First-principles data

Ba3CaO4 in Cmmm, no. 65 / DFT-HSE06 / calculated electronic band gap 3.2 eV
CrCo2B4 in Immm, no. 71 / TM / near-Fermi-level density of states (DOS, window half-width ≈ 0.2 eV) 0.399 states/eV per atom
Hf5Bi4 in I4/m, no. 87, +1.6% (001) biaxial strain / DFT-r2SCAN (remark: doubtful) / strain energy 3.528 meV per atom
ZrSiC2 in P3m1, no. 156, +0.75% (0001) biaxial strain / MACE-MPA-0 (machine-learned potential) / strain energy 0.947 meV per atom / mean in-plane stress σ∥ (positive = tensile) 1.507 GPa
cinnabar-type mercuric selenide, pressure: 0.5 GPa / r2SCAN+D3(BJ) / electron band mass 0.60 m_e; vs experimental value: HgSe (zinc blende, F-43m) at ambient pressure: electron mass = 0.03 m_e
Hf in Pm-3n / WC / near-Fermi-level density of states (DOS, window half-width ≈ 0.2 eV) 2.377 states/eV per atom
RbLi2BrCl2 in Immm, no. 71 / DFT-HSE06 / electron band mass 0.40 m_e
PbMnZnF6 in P312 / BEEF-vdW / magnetic moment 0.6 μ_B/atom
Zr3Ru2Pt in P4/mmm, no. 123, +2% (001) biaxial strain / DFT-PBEsol / atomic volume 18 Å3/atom
CeNiAlSn3 in Cmcm, no. 63 / DFT-HSE06 / calculated electronic band gap 0.0 eV
Ga2Al4AsSb5 in P3m1 / DFT-HSE06 / atomic volume 28 Å3/atom
FePdNi in I4mm, no. 107 / DFT-HSE06 / near-Fermi-level density of states (DOS, window half-width ≈ 0.2 eV) 0.494 states/eV per atom / near-EF spin polarization -56.76 % / largest local spin magnetic moment μ_spin 3.436 μB / relative energy E_rel (reference: C2/m structure) 101.7 meV per atom
kesterite Cu2ZnGeTe4 / vdW-DF2 / atomic volume 31 Å3/atom
LaPtSn2Si in I4mm / r2SCAN+SOC / atomic volume 23 Å3/atom
NbNi5 in F-43m, no. 216, pressure: 3 GPa / DFT-r2SCAN / near-Fermi-level density of states (DOS, window half-width ≈ 0.2 eV) 0.703 states/eV per atom
SrO2 (strontium dioxide) in Pnma, no. 62, +0.8% (001) biaxial strain / DFT-HSE06 / power reflection coefficient at 589 nm 6.311 % / refractive index n (λ = 589 nm) 1.671 / imaginary refractive index (589 nm) 0.000 / refractive index n (λ = 193 nm) 1.855 / imaginary refractive index (193 nm) 0.154